DFT results

1. ScSi/Si(110) Schottky junction, with H segregated at the interface: r2SCAN specific interfacial energy 0.91 J m-2